DFT results

formula & symmetry & functional & remark & ΔE$_{f}$ [eV atom⁻¹] \\
\hline
ZnCuScMg & F$\bar{4}$3m & DFT (PBEsol) & - & -0.3 \\
Ba2OTe & P4/nmm & DFT-LDA & doubtful: it includes the strain energy of another functional's geometry & -2.3 \\
Pd$_{5}$SiAs & P4/mmm & RPA@r2SCAN & doubtful: it includes the strain energy of another functional's geometry & -0.4 \\
Mg2PtZn3 & R-3m & hybrid DFT (HSE06) & - & -0.5 \\
PdTa & P4/nmm & SCAN & - & -0.4 \\
ZrBa$_{6}$Se$_{5}$S$_{3}$ & Fmm2 & PET-OMAD-S+D3(BJ) (machine-learned potential) & - & -2.0 \\
Mg2Cd3SeTe4 & R3m & PET-MAD-S 1.6 (machine-learned potential) & - & -0.8 \\
Sc$_{2}$YLa$_{3}$Se$_{3}$S$_{3}$ & Cm & DFT (PBEsol) & - & -2.0 \\
Sr3La4O9 & R3 & BEEF-vdW & - & -3.2 \\
Y$_{4}$Si$_{3}$GeO$_{14}$ & Pm & DFT-LDA & doubtful: it includes the strain energy of another functional's geometry & -3.4 \\
CdZnCaBa & F$\bar{4}$3m & PET-OMat-S (machine-learned potential) & - & -0.2 \\
Zn$_{4}$Au$_{4}$CdMgBa$_{2}$ & C2/m & optB88-vdW & doubtful: it includes the strain energy of another functional's geometry & -0.5 \\
BiSrBaSbO$_{6}$ & R3 & hybrid DFT (HSE06) & - & -2.0 \\
MgZn2Ga3 & Cmmm & PET-OMat-S (machine-learned potential) & - & 0.0 \\
GaAg$_{2}$SrS$_{4}$ & I$\bar{4}$2m & WC & doubtful: it includes the strain energy of another functional's geometry & -0.8 \\
Ni$_{3}$W & P6$_{3}$/mmc & hybrid DFT (HSE06) & doubtful: it includes the strain energy of another functional's geometry & 0.1 \\